{"compound": "trigonal Co7Ge3Si", "space_group": "P3m1, #156", "system": "Fe substituting for Co (next to 6 Co, 2 Ge and 3 Si), 1 in 21", "method": "r2SCAN+rVV10", "total spin moment per cell [Bohr magnetons]": 19.91, "highest spin moment of any atom [Bohr magnetons]": 2.345}
{"compound": "layered lithium niobite", "system": "Mn substituting for Li, 5.56% Mn", "method": "PBEsol", "total spin moment per cell [Bohr magnetons]": 4, "highest spin moment of any atom [Bohr magnetons]": 3.837}